r²SCAN run on BiBaO2I in I4mm, #107, sheared by +6.75% between the [100] and [001] axes (remark: without LO-TO splitting) finished: highest phonon wavenumber at q = 0 (without LO–TO splitting) = 405 cm⁻¹